Simulation summary

When SnZn$_3$ in No. 166 is calculated with HSE06, the mean density of states in a window of roughly ±0.2 eV centred on E$_F$ is 0.292 states/eV per atom and the mean Fermi velocity ⟨v$_F$⟩ is 11.95 10⁵ m/s.
When Au$_2$Pt in No. 63 is calculated with TM, the mean density of states in a window of roughly ±0.2 eV centred on E$_F$ is 0.370 states/eV per atom.
When rock salt gallium monotelluride in No. 225 (+4.5% [001]/[110] shear strain) is calculated with HSE06, the mean density of states in a window of roughly ±0.2 eV centred on E$_F$ is 0.390 states/eV per atom, the mean Fermi velocity ⟨v$_F$⟩ is 11.39 10⁵ m/s, the strain-induced change in total energy is -0.487 meV per atom and the shear stress is 0.170 GPa.
When AlGa$_2$InP$_4$ in No. 12 is calculated with LDA, the mean density of states in a window of roughly ±0.2 eV centred on E$_F$ is 0.332 states/eV per atom.
We ran SOGGA on zeta-Ti$_4$N$_3$ and found that its mean density of states in a window of roughly ±0.2 eV centred on E$_F$ is 0.578 states/eV per atom.
When hcp Hf in P63/mmc is calculated with rMS-RPBEl, the mean density of states in a window of roughly ±0.2 eV centred on E$_F$ is 0.762 states/eV per atom, the mean Fermi velocity ⟨v$_F$⟩ is 4.166 10⁵ m/s, the free-carrier plasma energy averaged over all directions is 4.285 eV, the basal-plane Drude plasma energy ħω_p is 4.212 eV, the Drude plasma frequency for light polarized along c is 4.429 eV and the direction-averaged ρλ is 13.63 10⁻¹⁶ Ω m².
When MgSc2Rh in P4mm (at 6 GPa) is calculated with optB86b-vdW, the mean density of states in a window of roughly ±0.2 eV centred on E$_F$ is 1.295 states/eV per atom, the mean Fermi velocity ⟨v$_F$⟩ is 1.912 10⁵ m/s and the highest spin moment of any atom is 0.000 Bohr magnetons.
When Ga$_2$CuIr$_2$VTi$_2$ in No. 115 is calculated with MGGAC, the mean density of states in a window of roughly ±0.2 eV centred on E$_F$ is 0.219 states/eV per atom, the DOS spin polarization near E$_F$ is 32.10 % and the highest spin moment of any atom is 2.109 Bohr magnetons.
When MoVTaS$_6$ in No. 156 is calculated with mBEEF, the mean density of states in a window of roughly ±0.2 eV centred on E$_F$ is 0.293 states/eV per atom, the DOS spin polarization near E$_F$ is 9.96 % and the highest spin moment of any atom is 1.235 Bohr magnetons.
When NbFePbSrO$_6$ in No. 216 is calculated with PBEsol (remark: not the ground state), the mean density of states in a window of roughly ±0.2 eV centred on E$_F$ is 0.238 states/eV per atom, the DOS spin polarization near E$_F$ is 10.99 % and the highest spin moment of any atom is 3.724 Bohr magnetons.
When InRh in No. 194 (keeping the PdIn lattice) is calculated with SCAN+rVV10, the mean density of states in a window of roughly ±0.2 eV centred on E$_F$ is 0.942 states/eV per atom.
We ran AM05 on AuMoV$_2$ in No. 123 (keeping the Ti$_2$MoAu lattice) and found that its mean density of states in a window of roughly ±0.2 eV centred on E$_F$ is 1.210 states/eV per atom and its mean Fermi velocity ⟨v$_F$⟩ is 2.485 10⁵ m/s.
We ran HSE06 on InCu$_2$Rh in No. 123 and found that its mean density of states in a window of roughly ±0.2 eV centred on E$_F$ is 0.188 states/eV per atom and its mean Fermi velocity ⟨v$_F$⟩ is 7.898 10⁵ m/s.
We ran LDA on Al$_2$PtLi in No. 225 and found that its mean density of states in a window of roughly ±0.2 eV centred on E$_F$ is 0.236 states/eV per atom and its mean Fermi velocity ⟨v$_F$⟩ is 10.07 10⁵ m/s.
When SnAgAuPd$_2$ in No. 156 (keeping the Pd$_2$AuInSn lattice) is calculated with HSE06, the mean density of states in a window of roughly ±0.2 eV centred on E$_F$ is 0.352 states/eV per atom.
When Hf3S2Se3Te in Cm (on the lattice of Mo3S2Se3Te) is calculated with r2SCAN+D3(BJ), the mean density of states in a window of roughly ±0.2 eV centred on E$_F$ is 0.438 states/eV per atom.
We ran HSE06 on Al$_3$MoZr$_4$ in No. 139 and found that its mean density of states in a window of roughly ±0.2 eV centred on E$_F$ is 0.471 states/eV per atom.
We ran r2SCAN on GaRuSr$_2$ in No. 160 (under biaxial strain of -1.5% in the (0001) plane) and found that its mean density of states in a window of roughly ±0.2 eV centred on E$_F$ is 0.743 states/eV per atom, its mean Fermi velocity ⟨v$_F$⟩ is 4.064 10⁵ m/s, its strain-induced change in total energy is 5.108 meV per atom and its avg. in-plane stress (+ = tension) is -1.840 GPa.
When Ti2Ni in I4/mmm (-1.2% biaxial strain in the (001) plane) is calculated with HISS, the mean density of states in a window of roughly ±0.2 eV centred on E$_F$ is 0.513 states/eV per atom, the mean Fermi velocity ⟨v$_F$⟩ is 5.300 10⁵ m/s, the strain-induced change in total energy is 1.959 meV per atom and the avg. in-plane stress (+ = tension) is -1.973 GPa.
When ZnAg$_3$ in No. 139 is calculated with LDA (VWN), the mean density of states in a window of roughly ±0.2 eV centred on E$_F$ is 0.277 states/eV per atom and the mean Fermi velocity ⟨v$_F$⟩ is 13.19 10⁵ m/s.
When ZrHfSe$_2$Te$_2$ in No. 10 is calculated with LDA, the mean density of states in a window of roughly ±0.2 eV centred on E$_F$ is 0.242 states/eV per atom.
We ran r2SCAN on GeSb in Fm-3m (on the lattice of AuSb) and found that its mean density of states in a window of roughly ±0.2 eV centred on E$_F$ is 0.431 states/eV per atom, its free-carrier plasma energy averaged over all directions is 11.06 eV and its direction-averaged ρλ is 6.488 10⁻¹⁶ Ω m².
When Hf2MoCu in P4/mmm (on the lattice of Hf2MoPt) is calculated with r2SCAN+SOC, the mean density of states in a window of roughly ±0.2 eV centred on E$_F$ is 0.877 states/eV per atom and the mean Fermi velocity ⟨v$_F$⟩ is 3.886 10⁵ m/s.
We ran HSE06 on AlGa$_4$N$_4$As in No. 119 (at a pressure of 20 GPa) and found that its mean density of states in a window of roughly ±0.2 eV centred on E$_F$ is 0.040 states/eV per atom.